initially bare Ge(100), with buckled dimers (p(2×2)), after adsorbing 1.6 Cl per nm², 1.28 nm² cell / HSE06//r²SCAN+rVV10 (remark: r2SCAN+rVV10 missed its lab check on level shifts) / highest occupied state of the slab's upper half relative to the vacuum level: -5.65 eV / E$_{CBM}$ − E$_{vac}$ for the slab's top half: -4.80 eV
hydroxylated α-Al2O3(0001), with 15.3 bridging OH per nm², after adsorbing 5.8 HCl per nm², 1.37 nm² cell / r²SCAN+rVV10 / highest occupied state of the slab's upper half relative to the vacuum level: -8.52 eV / E$_{CBM}$ − E$_{vac}$ for the slab's top half: -2.03 eV
rutile TiO$_2$ with 1.7 substitutions per nm² (2 Br for one O) on its originally clean (110) facet, lateral cell area of 1.15 nm² / r²SCAN+rVV10 (remark: a rebuilt layer, which a real surface needn't reach; sensitive to the slab's thickness) / highest occupied state of the slab's upper half relative to the vacuum level: -7.96 eV / E$_{CBM}$ − E$_{vac}$ for the slab's top half: -5.77 eV
restructured pre-fluorinated m-HfO$_2$($\bar{1}$11) carrying F, after O-to-F exchange of 4.6 O nm⁻² at 2 F per O removed, lateral cell area of 1.31 nm² / r²SCAN+rVV10 (remark: a rebuilt layer, which a real surface needn't reach) / highest occupied state of the slab's upper half relative to the vacuum level: -9.81 eV / E$_{CBM}$ − E$_{vac}$ for the slab's top half: -4.13 eV